First-principles data

ordered In₀.₂₅Al₀.₇₅P (P4̄3m), manganese substitutional on aluminum, atomically ordered alloy
functional: HSE06
remark: less sure for a partly filled d or f shell; the host's gap may be too narrow; this method missed its lab check
transition level above valence band (+1/0): 0.20 eV
transition level below conduction band (+1/0): 2.21 eV
transition level above valence band (0/-1): 0.54 eV
transition level below conduction band (0/-1): 1.87 eV

amorphous indium-zinc oxide (1:2 In:Zn), O atom (bonded to 1 In and 3 Zn; 3.05 Å from the defect) at an O vacancy (charge 0; the missing O was bonded to 2 In and 1 Zn; nearest metals In at 1.6 Å, Zn at 1.6 Å, In at 2.1 Å, Zn at 2.9 Å and Zn at 3.2 Å)
functional: r2SCAN
remark: not checked against measurements; a learned potential made the glass; with the core hole its sign may differ
initial-state O 1s binding-energy shift (relative to its element's mean in the defect-free film): 0.24 eV
initial-state O 1s binding-energy shift (relative to the same atom without the defect): 0.06 eV

zinc blende GaN co-doped with 8.33% Ca and 4.17% Nb on the cation sites, cell and ions relaxed to zero stress, single Ga₄₂Ca₄Nb₂N₄₈ SQS cell
functional: r²SCAN+rVV10
mean Bader charge of Ga: 1.64 e
mean Bader charge of Nb: 2.36 e
mean Bader charge of Ca: 1.44 e
mean Bader charge of N: -1.65 e

gas-phase dissociation SiCl3(NHtBu) → SiCl3 + NHtBu
functional: CCSD(T)//ωB97X-D3(BJ)
remark: not checked against measurements
bond dissociation energy at 0 K: 4.55 eV

monoclinic ZrO2 (P21/c), Nb on Zr's site next to Y on Zr's site, charge 0
functional: r2SCAN
remark: such values missed their lab check, which had only other elements
initial-state Zr 3d binding-energy shift from the perfect crystal (one atom 2.8 Å from the defect's centre): 0.06 eV

elementary step Si₂H₆(ads) + F(ads) → SiH₃SiH₂(ads) + HF(ads) on Si-terminated TaSi₂(101̄2) at a precoverage of 15.7 F nm⁻², surface cell area 1.53 nm²
functional: optB88-vdW//rev-vdW-DF2
remark: the same calculation in rev-vdW-DF2 missed its lab check on clean surfaces' barriers; the layer has a lower arrangement that the search missed; the surface itself rearranges; the layer rearranges into a lower form than its reference; the search may have missed a lower arrangement of the layer; may include a further rebuilding of the surface; it binds differently on the clean surface
energy of the transition state less that on the clean surface, both relative to the gas: 0.92 eV

4H-SiC (P63mc), B on C's site next to Ge on Si's site, 4H polytype, charge 0, spin 1/2, on the hexagonal site of Si and the quasi-cubic site of C, about C1 symmetry, nucleus: Si with 4 C at 1.88 to 1.89 Å, 4.81 Å from the atom with the most spin
functional: PBEsol on HSE06 geometries
remark: rough, as it's sensitive to the k-mesh; the isotropic part lacks core polarization
isotropic ²⁹Si hyperfine coupling a: 5.56 MHz
axial ²⁹Si hyperfine coupling b (A∥ = a + 2b): -2.38 MHz

oxidation of the Ga–Sb bond in the GaSb cluster model Ga(OH)₂(H₂O)-SbH₂ by Br₂ in aqueous solution, with 3 extra water molecules treated explicitly, 1 mol L⁻¹ etchant, oxidation via a multistep mechanism
functional: ωB97M-V/SMD//B3LYP-D4
remark: this method missed its lab check; in ωB97M-V/SMD it lies below a neighboring minimum, so is no barrier from that side; includes the metal's uptake of water; the metal may hold too few waters
Gibbs energy of the third transition state relative to the separated reactants (Ga-Sb breaks, 25 °C): -201.9 kJ/mol